DFT results

With hybrid DFT (HSE06), we obtain for N substituting for O in a sheet of H2P2ZrO6 (1 in 18) (remark: doubtful) a VBM depth below vacuum of 7.00 eV.

With hybrid DFT (HSE06), we obtain for oxygen-site phosphorus (next to 1 Hf, 2 La and 1 Sr) in strontium lanthanum hafnium oxide SrLa2HfO6 in R3 (1 of 18 replaced) a calculated max. energy gap near EF of 1.782 eV, a calculated HOMO-LUMO energy gap ΔEHL of 1.476 eV, a net spin magnetisation per cell of 1 Bohr magnetons and a highest spin moment of any atom of 0.579 Bohr magnetons.

With rMS-RPBEl, we obtain for TaMoRh8 in Cmmm (remark: doubtful: it includes the strain energy of another functional's geometry) an alloy formation enthalpy from the I4/mmm parent compounds MoRh4 and TaRh4 of -12.16 meV atom⁻¹.

Calculations on the (100) surface of TmNi2P2 in I4/mmm (3.8 Å film) with vdW-DF-cx+U+SOC (remark: doubtful: the run may have ended in a false, metastable or unconverged electronic or spin state) yield a magnetic moment of 0.14 μ_B/atom.

With DFT (r2SCAN), we obtain for a neutral palladium-site vacancy (site 1 of 5) in La-Ti-Pd compound La3TiPd12 in P4/mmm (supercell size: 32 atoms) an average outward displacement of the defect's nearest neighbors of -0.001 Å and a largest atomic shift in the host crystal of 0.038 Å.

With DFT-PBEsol, we obtain for the (11-20) facet of Nb-Au-Ag compound NbAu2Ag in R3m (4.4-Å-thick slab) a DOS near EF (about ±0.2 eV) of 0.646 states/eV per atom.

With DFT (r2SCAN), we obtain for Ga substituting for Cu in Cu3AsS4 in P-43m (1 in 12) a lattice constant a of 5.305 Å, a mean dopant-site bond length (CN = 4) of 2.283 Å and a change in cell volume per atom of 2.642 %.

Calculations on Zr2Ni4GaSb in C2/m with r²SCAN+rVV10 yield an average volume per atom of 15.0 Å³ per atom.

With r²SCAN+SOC, we obtain for magnesium-site silver in Mg-Sc-Cu compound Mg2Sc3Cu in P4/mmm (1 of 8 replaced) a DOS near EF (about ±0.4 eV) of 0.848 states/eV per atom.

With hybrid DFT (HSE06), we obtain for a neutral As-on-In antisite (site 1 of 4) in In8As7Sb in R3 (32-atom cell, from the pure elements) (remark: doubtful: it includes the strain energy of another functional's geometry) a formation energy of 1.26 eV.

With PET-OMAD-S (machine-learned potential), we obtain for C14 Laves phase Tc2Sc a formation enthalpy of -0.28 eV/atom.

With hybrid DFT (HSE06), we obtain for Sc4GeCBi in P2_1/m a DOS near EF (about ±0.4 eV) of 0.504 states/eV per atom.

With PET-OMAD-S (machine-learned potential), we obtain for the Mo-Pt compound Mo5Pt4 in I4/mmm a bulk modulus B of 285 GPa.

Calculations on the (1 0 0) facet of Ca-Mg-Cu compound CaMgCu in P4/nmm (16.9-Å-thick slab) with DFT-PBEsol yield an E_vac − EF of 3.14 eV.

With HSE12s, we obtain for the Ba-Pd-Bi compound BaPd4Bi2 in P4_2/mnm a DOS near EF (about ±0.4 eV) of 0.419 states/eV per atom.

Calculations on zinc-site gallium in lanthanum iron zinc carbide La2FeZnC in P4/mmm (1 of 6 replaced) with BLYP (remark: doubtful: it includes the strain energy of another functional's geometry) yield a substitution energy of -0.44 eV.

Calculations on silicon-site germanium (next to 3 Fe) in zirconium iron silicide Zr3FeSi3 in C2/m (1 of 18 replaced) with DFT (LDA) (remark: doubtful: it includes the strain energy of another functional's geometry) yield a substitution energy of 0.59 eV.

Calculations on a neutral native zinc interstitial in zinc-blende ZnPo (32-atom host supercell, Zn-rich regime) with DFT (r2SCAN) (remark: doubtful) yield a formation energy of 1.68 eV.

With rMS-RPBEl, we obtain for the Rh-Cu compound Rh3Cu5 in Cmmm (remark: doubtful) a magnetic moment of 0.23 μ_B/atom.

With DFT-PBEsol, we obtain for SrBa2STeSe in Pm a hole conductivity effective mass (directional harmonic mean) of 0.430 m_0, a GH of 23.31 GPa, an aggregate Young's modulus Y (VRH) of 58.58 GPa, an ω_max(Γ) of the simulation cell of 211.4 cm^-1, an alloy formation enthalpy from the P2/m parent compounds Ba3STeSe and Sr3STeSe of 8.004 meV atom⁻¹ and a νH of 0.256.

Calculations on Zr2Ti3C2N3 in C2/m with vdW-DF-cx (remark: doubtful: it includes the strain energy of another functional's geometry) yield a formation enthalpy of -1.72 eV/atom.

With r²SCAN+D3(BJ)-ATM, we obtain for a neutral zirconium-site vacancy (7-fold site) in zirconium silicide Zr5Si4 in P6_3/mcm (36-atom host supercell, Si-rich regime) a formation energy of 2.50 eV.

With r²SCAN+SOC, we obtain for the (110) surface of Y4PtIn3 in P4/mmm (12.5 Å film) an E_vac − EF of 3.50 eV.

With PET-OMat-S (machine-learned potential), we obtain for the (10-11) facet of titanium carbide Ti4C in R-3m (7.7-Å-thick slab) an E_surf of 1.86 J m⁻².